| Crystal | Symmetry | System | Theory | Energy of substitution [eV] |
|---|---|---|---|---|
| LaYAgZn | F-43m | Ni incorporated on the Ag sublattice, 1 in 8 | PET-OMat-S (machine-learned potential) | 0.0 |